Calculations on Rh-on-Rh(211) thermal ALD (Rh(C5H4Et)(cod) → H2O) (doses: 10 Pa for 2 s then 100 Pa for 10 s, with 5 s purges, cod: 1,5-cyclooctadiene) with a mean-field microkinetic model on r²SCAN+rVV10//rev-vdW-DF2 (worse than guessing on published processes) (remark: this model missed its lab check; every site acts as a step edge in the model; the precursor already loosens a ligand as it lands; the model has no sink for the precursor's carbon, so any that stays limits growth; the slab's lower magnetic state isn't used; no growth of Rh; that may be false, as this functional puts deposition too far uphill) yield a net GPC (Rh, 200 °C) of 0.00 atoms/nm².